* bcc W(001)/C/bcc W(001) junction with 8.3 C atoms per nm², stack given from the bottom upwards, close-packed rows aligned: LAK + Landauer transport (remark: the same calculation in r2SCAN missed its lab check on sharp joins of pure metals; an idealized interface) area-specific resistance 1.45 fΩ m², ⟨R⟩, average electron reflection probability 53.0 %, G/A (Landauer) 0.3648 ×10¹⁵ S/m²
* Σ11 CSL symmetric tilt boundary in fcc Ir (GB plane (113), rotation axis [1-10]): PBEsol with spin–orbit coupling + Landauer transport (remark: the same calculation in r2SCAN missed its lab check) area-specific resistance 0.331 fΩ m², ⟨R⟩, average electron reflection probability 39.1 %, G/A (Landauer) 1.181 ×10¹⁵ S/m²